First-principles data

Within harmonic transition-state theory on rev-vdW-DF2, the reaction HfH(cyclo[CCHCHCHCH])Cl* → HfH(cyclo[CCHCHCHCH])* + Cl* on Hf/N-terminated HfN(100) (remark: this method missed its lab check on barriers) is found to have a log₁₀ of the forward rate constant kf (s⁻¹) at 200 °C of 1.5, a log₁₀ of the forward rate constant kf (s⁻¹) at 300 °C of 3.5, a log₁₀ of the forward rate constant kf (s⁻¹) at 400 °C of 4.9 and a log10 of the site-normalized backward rate constant in s⁻¹ at unit coverages, 300 °C of 9.0.